Within r2SCAN, Mg-doped polar orthorhombic HfO2 (Pca2₁) with Mg on 3.12% of cation sites and charge-compensating vacancies on 1.56% of O sites ((001) film, equibiaxial strain +1%, one SQS realization, cell contents Hf31MgO63) (remark: not checked against measurements) is found to have a mean static dielectric constant at fixed strain of 22.5, a low-frequency dielectric constant along the growth direction at constant strain of 23.3, an ε∞ (mean) of 4.63, a static dielectric constant for E ∥ a (long axis), clamped cell of 19.6, a clamped static relative permittivity along b of 24.7 and a static dielectric constant along the polar c axis at fixed strain of 23.3.